DFT results

1. CuPt-ordered In₀.₅Ga₀.₅Sb: DFT-PBEsol atomic volume 32 A^3/atom
2. HfZrO4 in P-421m: DFT-r2SCAN atomic volume 13 A^3/atom